First-principles data

Mg2CoSn (P63/mmc); hybrid DFT (HSE06); density of states within about 0.2 eV of the Fermi level 0.392 states/eV per atom
Al4NAs3 (Pmm2), with the lattice vectors of Ga4NAs3; DFT (r2SCAN); density of states within about 0.2 eV of the Fermi level 0.019 states/eV per atom
Sc3PtGa5 (P-62m); r2SCAN+D3(BJ); density of states within about 0.2 eV of the Fermi level 0.224 states/eV per atom
CuSi (Immm); MS-PBEl; density of states within about 0.2 eV of the Fermi level 0.246 states/eV per atom; mean Fermi velocity 8.512 10⁵ m/s
MnInNO (Pmc21); hybrid DFT (HSE06) (remark: not the ground state); density of states within about 0.2 eV of the Fermi level 0.045 states/eV per atom; spin polarisation near the Fermi level 85.60 %; largest spin moment on one atom 4.258 μB
Pt3AuZn4 (P4/mmm); DFT (r2SCAN); density of states within about 0.2 eV of the Fermi level 0.231 states/eV per atom
WRu3Ge4 (R3); hybrid DFT (HSE06); density of states within about 0.2 eV of the Fermi level 0.374 states/eV per atom; shear modulus (Hill average) 88.33 GPa; Young's modulus (Hill average) 231.7 GPa; elastic constant C11 353.3 GPa; elastic constant C12 143.3 GPa; elastic constant C13 112.8 GPa
MgSc2In (P4/mmm); DFT (LDA); density of states within about 0.2 eV of the Fermi level 0.865 states/eV per atom; mean Fermi velocity 2.646 10⁵ m/s